Computed values

CCSD(T)//ωB97X-D3(BJ) run on gas-phase dissociative ionization e⁻ + Ti(iPr)Cl3 → Ti(iPr)Cl2⁺ + Cl + 2 e⁻ (remark: not checked against measurements; some of this molecule's thresholds have a large triples correction) finished: thermochemical threshold at 0 K = 11.77 eV
r2SCAN-D4//ωB97X-D3(BJ) run on the gas-phase dissociative ionization e⁻ + BH(iPr)2 → B(iPr)2⁺ + H + 2 e⁻ (remark: not checked against measurements) finished: thermochemical threshold at 0 K = 9.99 eV
CCSD(T)//ωB97X-D3(BJ) run on gas-phase ion-pair formation e⁻ + BMe2(acac) → BMe(acac)⁺ + CH3⁻ + e⁻, acac: acetylacetonato (remark: not checked against measurements) finished: thermochemical threshold at 0 K = 8.09 eV
B2GP-PLYP-D3(BJ)//ωB97X-D3(BJ) run on gas-phase dissociative ionization e⁻ + Ti(OMe)4(SMe2) → Ti(OMe)4⁺ + Me2S + 2 e⁻ (remark: not checked against measurements) finished: thermochemical threshold at 0 K = 9.21 eV
ωB97M-V//ωB97X-D3(BJ) run on gas-phase dissociative electron attachment e⁻ + Nb(SiMe3)Cl4 → NbCl4 + SiMe3⁻ (remark: not checked against measurements) finished: thermochemical threshold at 0 K = 0.70 eV
B2GP-PLYP-D3(BJ)//ωB97X-D3(BJ) run on gas-phase ion-pair formation e⁻ + W(CO)5(thf) → W(CO)4(thf)⁻ + CO⁺ + e⁻, thf: tetrahydrofuran (remark: not checked against measurements) finished: thermochemical threshold at 0 K = 14.70 eV
r2SCAN-D4//ωB97X-D3(BJ) run on gas-phase dissociative ionization e⁻ + SH(NMe2) → SH + NMe2⁺ (rearranged) + 2 e⁻ (remark: not checked against measurements) finished: thermochemical threshold at 0 K = 8.26 eV
CCSD(T)//ωB97X-D3(BJ) run on gas-phase dissociative ionization e⁻ + SiF3(NEt2) → SiF3⁺ + NEt2 + 2 e⁻ (remark: not checked against measurements) finished: thermochemical threshold at 0 K = 13.66 eV
PBE0-D3(BJ)//ωB97X-D3(BJ) run on the gas-phase ion-pair formation e⁻ + BH2(NiPr2) → BH(NiPr2)⁺ + H⁻ + e⁻ (remark: not checked against measurements) finished: thermochemical threshold at 0 K = 9.60 eV
r2SCAN-D4//ωB97X-D3(BJ) run on the gas-phase dissociative ionization e⁻ + MgCpCl → MgCl⁺ + Cp + 2 e⁻ (remark: not checked against measurements) finished: thermochemical threshold at 0 K = 11.23 eV
CCSD(T)//ωB97X-D3(BJ) run on the gas-phase dissociative ionization e⁻ + SeH(NHtBu) → SeH + NHtBu⁺ (rearranged) + 2 e⁻ (remark: not checked against measurements) finished: thermochemical threshold at 0 K = 7.29 eV
PBE0-D3(BJ)//ωB97X-D3(BJ) run on gas-phase dissociative electron attachment e⁻ + LaCl3(NMe3) → LaCl3⁻ + NMe3 (remark: not checked against measurements) finished: thermochemical threshold at 0 K = 0.02 eV